## Hf4Fe2Ga5 (P2/m)
r²SCAN results
net moment: 0.15 μB/atom

## AgLaY (Cmcm)
r²SCAN results
states at the Fermi level: 0.94 per eV per atom

## AuCuMgRh (Pmmm)
r²SCAN results
elastic constant (C11): 152 GPa
elastic constant (C12): 136 GPa
elastic constant (C13): 130 GPa
elastic constant (C22): 201 GPa
elastic constant (C23): 114 GPa
elastic constant (C33): 204 GPa

## BiO8Si2Zr (I-4m2)
r²SCAN results
plasma frequency: 2.37 eV
rms Fermi velocity: 3.39 ×10⁵ m/s
resistivity times mean free path: 32.0 ×10⁻¹⁶ Ω m²
lowest plasma frequency: 0.29 eV
highest plasma frequency: 2.89 eV
resistivity times mean free path along best axis: 21.5 ×10⁻¹⁶ Ω m²

## Ga3Y (P63/mmc)
r²SCAN results
width of hyperbolic range: 0.00 eV
mean interband ε2 from 800 to 2500 nm: 40

## CoO8Pt3 (R-3m)
r2SCAN+rVV10 results
electron mass (in the ab plane): 3.8 m_e

## CoNi2Pt (I4/mmm)
r2SCAN+SOC results
magnetic anisotropy constant: -4.48 MJ/m³
magnetic anisotropy energy: -0.45 meV per magnetic atom
spin magnetisation: 0.95 T

## Fe4TaW (F-43m)
r²SCAN results
energy of formation: 0.02 eV/atom

## borcarite Ca4Mg[B4O6(OH)6](CO3)2
r2SCAN+rVV10 results
distance to the next valence band: 0.03 eV

## NiPt6Sn (P4/mmm)
r²SCAN results
mean Bader basin volume (Ni): 9.9 Å³
mean Bader basin volume (Pt): 16.6 Å³
mean Bader basin volume (Sn): 13.4 Å³

## SiTe2Y3 (Immm)
r2SCAN+rVV10 results
reflectance (450 nm): 32 %
reflectance (550 nm): 35 %
reflectance (633 nm): 34 %
reflectance (650 nm): 34 %

## Co3Mn2Zn (Cmmm)
r²SCAN results
net moment: 1.82 μB/atom